Simulation summary

We ran PBEsol+SOC on a nickel dopant on a copper site in beta-CuCNS (P63mc) (1/8 substitution) and found that its total spin moment per cell is 0.923 μB, its max. atomic spin moment m_s is 0.554 μB and its largest absolute orbital contribution to an atom's magnetic moment is 0.110 μB.
When Ca2In4O7N (P1) (middle pair) is calculated with DFT (r2SCAN), the total spin moment per cell is 2 μB and the max. atomic spin moment m_s is 0.519 μB.
When a potassium dopant on a barium site in barium divanadate (C2/m) (1/6 substitution) is calculated with OFR2, the total spin moment per cell is 1 μB and the max. atomic spin moment m_s is 0.087 μB.
We ran DFT (r2SCAN) on a fluorine dopant on an oxygen site (site 2 of 4) in Ba2MnO3 (C2/c) (1/12 substitution) (remark: not the ground state) and found that its total spin moment per cell is 19 μB and its max. atomic spin moment m_s is 3.996 μB.
We ran MS1 on a neutral chlorine-site vacancy (next to 5 Li) in Li5CrCl8 (Cmmm) (supercell size: 28 atoms) and found that its total spin moment per cell is 7 μB and its max. atomic spin moment m_s is 3.336 μB.
We ran DFT (r2SCAN) on an aluminum dopant on a niobium site in scheelite lanthanum orthoniobate (1/8 substitution) and found that its total spin moment per cell is 2 μB and its max. atomic spin moment m_s is 0.374 μB.
When a neutral Na vacancy in NaTlO2 (P63/mmc) (32-atom cell) is calculated with DFT (LDA), the total spin moment per cell is 0.998 μB and the max. atomic spin moment m_s is 0.103 μB.
When a selenium dopant on an iodine site (site 2 of 4) in CdI3 (C2) (1/36 substitution) is calculated with r2SCAN+D3(BJ), the total spin moment per cell is 1 μB and the max. atomic spin moment m_s is 0.596 μB.
When a neutral gadolinium-site vacancy in gadolinium disilicate (C2/m) (supercell size: 33 atoms) is calculated with DFT (r2SCAN) (remark: doubtful: the cell isn't fully relaxed), the total spin moment per cell is 36 μB and the max. atomic spin moment m_s is 6.911 μB.
When a manganese dopant on a magnesium site in MgVO3 (Cmcm) (1/6 substitution) is calculated with WC, the total spin moment per cell is 11 μB and the max. atomic spin moment m_s is 4.388 μB.
We ran DFT (PBEsol) on an antimony dopant on a selenium site in Th2N2Se (P-3m1) (1/6 substitution) (remark: doubtful: the moment doesn't fit the electron count, so bands are partly filled on this k-mesh) and found that its total spin moment per cell is 0.750 μB and its max. atomic spin moment m_s is 0.316 μB.
When Cu substituting for Cd (site 2 of 2) in Cd2B2O5 (P-1) (1 in 8) is calculated with BLYP+D3(BJ), the total spin moment per cell is 1 μB and the max. atomic spin moment m_s is 0.602 μB.